According to rev-vdW-DF2, Ni(CH3CH(CH2)NC(CH3)NCH(CH3)CH3)(iPr-amd) adsorbed on Al/Ni-terminated NiAl(110) (iPr-amd: N,N'-diisopropylacetamidinate) has a d_min(Ni_ads-Ni_surf) of 2.49 Å, a minimum adsorbate–surface Ni–Al distance of 2.60 Å, a minimum adsorbate–surface C–Al distance of 2.13 Å, a minimum adsorbate–surface C–Ni distance of 2.28 Å, a minimum adsorbate–surface N–Al distance of 1.98 Å and a d_max(C-C) within the adsorbate of 1.54 Å.
According to rev-vdW-DF2, Ni(tmeda)Cl2 adsorbed on Ni(111) (tmeda: tetramethylethylenediamine) (remark: some starts fell apart, so it may be short-lived) has a d_min(Ni_ads-Ni_surf) of 2.73 Å, a minimum adsorbate–surface Cl–Ni distance of 2.22 Å, a length of the longest Ni-N bond within the adsorbed species of 2.21 Å, a d(C–N) in the adsorbate of 1.48 Å, a carbon–carbon bond length in the adsorbate of 1.51 Å and a length of the longest Ni-Cl bond within the adsorbed species of 2.39 Å.